crystal & system & functional & remark & net Mo growth per cycle (300 °C) [atoms/nm²] \\
\hline
thermal ALD of Mo on Mo(110) from Mo(C6H6)(CO)3, then NH3, then H2 & doses: 10 Pa for 2 s then 100 Pa for 10 s then 100 Pa for 10 s, with 5 s purges & a mean-field microkinetic model on optB88-vdW//rev-vdW-DF2 (worse than guessing on published processes) & this model missed its lab check; the model has no sink for the precursor's carbon, so any that stays limits growth; unlimited, CVD-like growth from an endless supply of gas, with solid C favoured; the precursor alone deposits more if its residues can form a compound & 0.28 \\